Simulation summary

We ran B1WC on Al8P5Sb3 in Pm and found that its computed minimum direct energy gap is 1.191 eV.

We ran HSE12s on Mn2Fe3 in Fmmm (at 6 GPa) and found that its computed band gap E_g is 0.00 eV.

When Pb2AlTaO6 in Fm-3m is calculated with r2SCAN, the volume is 12.1 Å³ per atom.

We ran MS0 on L12 Pt3Sn in Pm-3m ((001) biaxial strain, ε_∥ = +2%, ε_⊥ = 0) and found that its N(E) within ~0.2 eV of E_F is 0.314 states/eV per atom, its average Fermi velocity is 3.243 10⁵ m/s, its E(ε) − E(0) is 19.27 meV atom⁻¹ and its mean in-plane normal stress in the tension-positive convention is 9.575 GPa.

When Si5C in P3m1 is calculated with LDA, the N(E) within ~0.2 eV of E_F is 0.139 states/eV per atom.

We ran PBEsol on VNbW2C2 in Pm and found that its room-temperature resistivity is 12.1 μΩ cm.

When ZnSb2 in I4122 is calculated with HSE06, the softest optical mode frequency at q = 0 (negative if unstable) is 48.14 cm^-1.

We ran vdW-DF3-opt2 on Sc3PtNi2 in P4/mmm and found that its volume is 16.1 Å³ per atom.

We ran HSE06 on La2Co2PbSi in P4mm and found that its N(E) within ~0.2 eV of E_F is 0.221 states/eV per atom, its electron spin polarization in an energy window around E_F is -11.34 % and its largest single-site spin moment (m_max) is 1.966 μB.

We ran PBEsol on Zn3PBrI2 in Pm (remark: without LO-TO splitting) and found that its highest phonon wavenumber at q = 0 (without LO–TO splitting) is 390 cm^-1.

When BaCaNi in P21/m is calculated with r2SCAN, the volume is 35.3 Å³ per atom.

When Zr3MoPt2Si3 in Amm2 is calculated with PBEsol, the Debye temperature Θ_D from the average sound velocity is 428.4 K.

We ran HSE06 on ZnHfAs2 in R-3m and found that its computed band gap E_g is 0.00 eV.

We ran r2SCAN+rVV10 on AlSiTe3 in C2/m (+0.5% equibiaxial strain in (001)) (remark: without LO-TO splitting) and found that its highest phonon wavenumber at q = 0 (without LO–TO splitting) is 502 cm^-1.

We ran LDA on Fe8Co2GaSn in I4/mmm (remark: doubtful: it includes the strain energy of another functional's geometry) and found that its formation energy from the elements is 0.11 eV per atom.

We ran PET-OMat-S (machine-learned potential) on Mo2WRu3Ni6 in C2/m (-3.6% equibiaxial strain in (001)) (remark: without LO-TO splitting) and found that its highest phonon wavenumber at q = 0 (without LO–TO splitting) is 296 cm^-1.

When Ge7Si5C2 in R3m is calculated with HSE06, the volume is 18.6 Å³ per atom.

We ran LDA on Ga4Al3PAs6 in R3m (uniaxial strain ε = -1.5% along [0001]) and found that its computed minimum direct energy gap is 0.742 eV.

We ran optB86b-vdW on CaMg3Ta2N6 in P1 and found that its conduction-band effective mass is 1.24 m_e.

We ran PBEsol on Ga3PAsSb in P3m1 and found that its formation energy from the elements is -0.23 eV per atom.

We ran PET-OMat-S (machine-learned potential) on Zn6S2Se3Te in P3m1 and found that its softest optical mode frequency at q = 0 (negative if unstable) is 28.42 cm^-1, its average κ_L at room temperature is 7.431 W/m-K, its lattice thermal conductivity perpendicular to the c axis at room temperature is 7.966 W/m-K, its phonon thermal conductivity along the c-axis at room temperature is 6.362 W/m-K and its κ_l,avg (300 K, no isotope scattering) is 7.683 W/m-K.

We ran PBEsol on Au4Pd3 in I4/mmm (in the unit cell of Au4Cu3) (remark: without LO-TO splitting) and found that its highest phonon wavenumber at q = 0 (without LO–TO splitting) is 241 cm^-1.

When LiAlF4 in Cmmm is calculated with RPA@r2SCAN, the formation energy from the elements is -3.60 eV per atom.

We ran PET-OMat-S (machine-learned potential) on BeOsSi in I4mm and found that its VRH shear modulus G is 171.7 GPa, its aggregate Young's modulus Y (VRH) is 416.3 GPa, its single-crystal elastic constant C11 is 442.1 GPa, its single-crystal elastic constant C12 is 127.0 GPa, its single-crystal elastic constant C13 is 131.2 GPa and its single-crystal elastic constant C33 is 511.9 GPa.